First-principles data

Task: estimate the r2SCAN+rVV10 result for trigonal Si<sub>3</sub>N<sub>4</sub>(10-10)/CaF<sub>2</sub>(110).
Answer: work of separation 1.81 J/m², shortest distance across 1.62 Å and interface dipole 1.44 eV

Q: What does r2SCAN+rVV10 give for P-3m1 Ti2O(01-11) on F-43m InP(110)?
A: The shortest distance across is 2.35 Å and the interface dipole is -0.946 eV.

Q: What does r2SCAN+rVV10 with HSE06 band edges give for Mo(110)/SrO(110)?
A: The electron barrier is 0.869 eV.

Q: What does r2SCAN+rVV10 give for P-3m1 PtS2(0001) on R3m InSe(0001)?
A: The work of separation is 0.241 J/m², the shortest distance across is 3.44 Å and the interface dipole is 0.0616 eV.